| compound | system | functional | remark | result |
|---|---|---|---|---|
| amorphous form of In2O3 | O atom (bonded to 3 In; 3.21 Å from the defect) at an O vacancy with one H 3.3 Å away (charge -1; as H on metal; the missing O was bonded to 3 In; the metals nearest to the vacant site are In at 1.4 Å, In at 1.9 Å, In at 2.3 Å, In at 3.1 Å and In at 3.8 Å) | r2SCAN meta-GGA | not checked against measurements; a learned potential made the glass; metals trap two of the electrons, and in HSE06 such forms are almost never as stable as charge +1; without the cell's charged background, about 0.2 eV higher per unit of positive charge; with the core hole its sign may differ | O 1s binding energy shift in the initial-state approximation, relative to the O mean in the pristine film -0.10 eV; change in the atom's initial-state O 1s binding energy on introducing the defect -0.05 eV |
| amorphous In-Zn-O with In:Zn = 1:2 | O atom (bonded to 1 In and 3 Zn; 3.44 Å from the defect) at an O vacancy (charge +2; the missing O was bonded to 2 In and 2 Zn; nearest metals Zn at 2.3 Å, Zn at 2.3 Å, In at 2.7 Å, In at 3.0 Å and Zn at 3.0 Å) | r2SCAN meta-GGA | not checked against measurements; a learned potential made the glass; without the cell's charged background, about 0.2 eV higher per unit of positive charge; with the core hole its sign may differ | O 1s binding energy shift in the initial-state approximation, relative to the O mean in the pristine film 0.16 eV; change in the atom's initial-state O 1s binding energy on introducing the defect 0.14 eV |
| amorphous In-Ga oxide (In:Ga = 1:5) | O atom (bonded to 3 Ga; 3.15 Å from the defect) at interstitial H (charge -1; as a hydroxyl; nearest metals Ga at 2.3 Å, Ga at 2.8 Å, Ga at 2.8 Å, Ga at 2.8 Å and Ga at 3.2 Å) | r2SCAN meta-GGA | not checked against measurements; a learned potential made the glass; the structure isn't a minimum in HSE06; metals trap two of the electrons, and in HSE06 such forms are almost never as stable as charge +1; without the cell's charged background, about 0.2 eV higher per unit of positive charge; with the core hole its sign may differ | O 1s binding energy shift in the initial-state approximation, relative to the O mean in the pristine film -0.31 eV; change in the atom's initial-state O 1s binding energy on introducing the defect -0.18 eV |
| a-InGaZnO (In:Ga:Zn = 1:2:1) | O atom (bonded to 2 In, 1 Ga and 1 Zn; 3.97 Å from the defect) at an O vacancy with one H 3.9 Å away (charge -1; as H on metal; the missing O was bonded to 1 In and 2 Ga; the metals nearest to the vacant site are In at 1.4 Å, Ga at 1.7 Å, Zn at 2.2 Å, Ga at 2.8 Å and Zn at 3.6 Å) | r2SCAN meta-GGA | not checked against measurements; a learned potential made the glass; metals trap two of the electrons, and in HSE06 such forms are almost never as stable as charge +1; without the cell's charged background, about 0.2 eV higher per unit of positive charge; with the core hole its sign may differ | O 1s binding energy shift in the initial-state approximation, relative to the O mean in the pristine film 0.23 eV; change in the atom's initial-state O 1s binding energy on introducing the defect -0.23 eV |
| amorphous In-Zn oxide (In:Zn = 2:1) | O atom (bonded to 1 In and 2 Zn; 3.84 Å from the defect) at interstitial H (charge +1; as a hydroxyl; nearest metals In at 2.6 Å, In at 2.7 Å, In at 3.0 Å, In at 3.1 Å and In at 3.1 Å) | r2SCAN meta-GGA | not checked against measurements; a learned potential made the glass; includes a lasting rearrangement of the glass; without the cell's charged background, about 0.2 eV higher per unit of positive charge; with the core hole its sign may differ | O 1s binding energy shift in the initial-state approximation, relative to the O mean in the pristine film -0.10 eV; change in the atom's initial-state O 1s binding energy on introducing the defect 0.15 eV |
| amorphous Ga-Zn-O with Ga:Zn = 5:1 | O atom (neighbours Ga at 1.86 Å (which has 5 O), Ga at 1.87 Å (5 O), Ga at 2.06 Å (5 O), Zn at 2.43 Å (5 O)), non-defective cell, melt-quench realization 5 | r2SCAN meta-GGA | not checked against measurements; a learned potential made the glass | O 1s binding energy shift in the initial-state approximation, relative to the O mean in the pristine film -0.12 eV |
| amorphous Ga-Zn oxide (Ga:Zn = 1:1) | O atom (bonded to 1 Ga and 2 Zn; to 2 Ga and 2 Zn without the defect; 3.69 Å from the defect) at interstitial H (charge +1; as a hydroxyl; nearest metals Ga at 2.3 Å, Ga at 2.3 Å, Zn at 2.4 Å, Ga at 2.7 Å and Zn at 3.0 Å) | r2SCAN meta-GGA | not checked against measurements; a learned potential made the glass; includes a lasting rearrangement of the glass; without the cell's charged background, about 0.2 eV higher per unit of positive charge; with the core hole its sign may differ | O 1s binding energy shift in the initial-state approximation, relative to the O mean in the pristine film 0.46 eV; change in the atom's initial-state O 1s binding energy on introducing the defect -0.09 eV |
| amorphous In-Zn-O with In:Zn = 1:5 | O atom (bonded to 4 Zn; 3.86 Å from the defect) at an O vacancy with one H 3.5 Å away (charge -1; as H on metal; the missing O was bonded to 1 In and 3 Zn; the metals nearest to the vacant site are In at 1.6 Å, Zn at 1.9 Å, Zn at 2.6 Å, Zn at 2.6 Å and Zn at 3.0 Å) | r2SCAN meta-GGA | not checked against measurements; a learned potential made the glass; metals trap two of the electrons, and in HSE06 such forms are almost never as stable as charge +1; includes a lasting rearrangement of the glass; without the cell's charged background, about 0.2 eV higher per unit of positive charge; with the core hole its sign may differ | O 1s binding energy shift in the initial-state approximation, relative to the O mean in the pristine film 0.20 eV; change in the atom's initial-state O 1s binding energy on introducing the defect 0.16 eV |
| amorphous In-Zn-O with In:Zn = 1:3 | O atom (bonded to 1 In and 4 Zn; 3.63 Å from the defect) at interstitial H (charge -1; as H on metal; nearest metals Zn at 1.6 Å, Zn at 1.9 Å, In at 2.2 Å, Zn at 3.0 Å and Zn at 3.1 Å) | r2SCAN meta-GGA | not checked against measurements; a learned potential made the glass; usually not the lowest form at this charge; without the cell's charged background, about 0.2 eV higher per unit of positive charge; with the core hole its sign may differ | O 1s binding energy shift in the initial-state approximation, relative to the O mean in the pristine film 0.10 eV; change in the atom's initial-state O 1s binding energy on introducing the defect -0.05 eV |
| amorphous In-Zn oxide (In:Zn = 5:1) | O atom (bonded to 2 In and 2 Zn; 3.13 Å from the defect) at an O vacancy holding one H (charge +1; as H on metal; the missing O was bonded to 4 In; nearest metals In at 2.0 Å, In at 2.4 Å, In at 2.4 Å, In at 2.9 Å and In at 3.4 Å) | r2SCAN meta-GGA | not checked against measurements; a learned potential made the glass; without the cell's charged background, about 0.2 eV higher per unit of positive charge; with the core hole its sign may differ | O 1s binding energy shift in the initial-state approximation, relative to the O mean in the pristine film 0.12 eV; change in the atom's initial-state O 1s binding energy on introducing the defect 0.10 eV |
| a-InGaZnO (In:Ga:Zn = 3:2:1) | O atom (bonded to 2 In and 2 Ga; 3.22 Å from the defect) at an O vacancy holding two H (charge 0; as two H on metals; the missing O was bonded to 1 In and 2 Ga; nearest metals Ga at 2.1 Å, In at 2.1 Å, Ga at 2.4 Å, Ga at 3.2 Å and In at 3.7 Å) | r2SCAN meta-GGA | not checked against measurements; a learned potential made the glass; with the core hole its sign may differ | O 1s binding energy shift in the initial-state approximation, relative to the O mean in the pristine film 0.41 eV; change in the atom's initial-state O 1s binding energy on introducing the defect 0.02 eV |
| amorphous Ga-Zn oxide (Ga:Zn = 1:2) | O atom (bonded to 1 Ga and 3 Zn; 3.41 Å from the defect) at an O vacancy holding two H (charge 0; as two H on metals; the missing O was bonded to 2 Ga and 1 Zn; nearest metals Zn at 1.7 Å, Ga at 2.3 Å, Ga at 2.3 Å, Zn at 3.4 Å and Ga at 3.4 Å) | r2SCAN meta-GGA | not checked against measurements; a learned potential made the glass; with the core hole its sign may differ | O 1s binding energy shift in the initial-state approximation, relative to the O mean in the pristine film 0.19 eV; change in the atom's initial-state O 1s binding energy on introducing the defect -0.06 eV |
| amorphous In-Ga-Zn oxide (In:Ga:Zn = 1:3:6) | O atom (bonded to 1 In, 1 Ga and 1 Zn; 2.86 Å from the defect) at an O vacancy with one H 3.6 Å away (charge -1; as H on metal; the missing O was bonded to 4 Zn; the metals nearest to the vacant site are Zn at 1.6 Å, In at 1.6 Å, Zn at 1.9 Å, Zn at 3.3 Å and Zn at 3.5 Å) | r2SCAN meta-GGA | not checked against measurements; a learned potential made the glass; metals trap two of the electrons, and in HSE06 such forms are almost never as stable as charge +1; without the cell's charged background, about 0.2 eV higher per unit of positive charge; with the core hole its sign may differ | O 1s binding energy shift in the initial-state approximation, relative to the O mean in the pristine film -0.24 eV; change in the atom's initial-state O 1s binding energy on introducing the defect 0.11 eV |
| a-InGaZnO (In:Ga:Zn = 10:1:1) | O atom (bonded to 2 In, 1 Ga and 1 Zn; 2.96 Å from the defect) at an O vacancy holding one H (charge +1; as H on metal; the missing O was bonded to 2 In and 1 Ga; nearest metals Ga at 2.0 Å, In at 2.3 Å, In at 2.7 Å, Zn at 3.7 Å and Ga at 3.8 Å) | r2SCAN meta-GGA | not checked against measurements; a learned potential made the glass; without the cell's charged background, about 0.2 eV higher per unit of positive charge; with the core hole its sign may differ | O 1s binding energy shift in the initial-state approximation, relative to the O mean in the pristine film 0.54 eV; change in the atom's initial-state O 1s binding energy on introducing the defect -0.05 eV |
| a-InGaZnO (In:Ga:Zn = 2:1:3) | O atom (bonded to 1 In, 1 Ga and 1 Zn; 3.30 Å from the defect) at an O vacancy (charge +2; the missing O was bonded to 1 Ga and 3 Zn; nearest metals Zn at 2.3 Å, Zn at 2.4 Å, Zn at 2.6 Å, Ga at 3.0 Å and Zn at 3.4 Å) | r2SCAN meta-GGA | not checked against measurements; a learned potential made the glass; without the cell's charged background, about 0.2 eV higher per unit of positive charge; with the core hole its sign may differ | O 1s binding energy shift in the initial-state approximation, relative to the O mean in the pristine film 0.36 eV; change in the atom's initial-state O 1s binding energy on introducing the defect 0.27 eV |
| amorphous In-Ga-O with In:Ga = 2:1 | O atom (bonded to 3 In and 1 Ga; 2.56 Å from the defect) at an O vacancy holding two H (charge +2; as one H on metal and a hydroxyl; the missing O was bonded to 4 In; nearest metals In at 2.1 Å, In at 2.2 Å, In at 2.5 Å, In at 2.6 Å and Ga at 3.6 Å) | r2SCAN meta-GGA | not checked against measurements; a learned potential made the glass; without the cell's charged background, about 0.2 eV higher per unit of positive charge; with the core hole its sign may differ | O 1s binding energy shift in the initial-state approximation, relative to the O mean in the pristine film 0.46 eV; change in the atom's initial-state O 1s binding energy on introducing the defect 0.37 eV |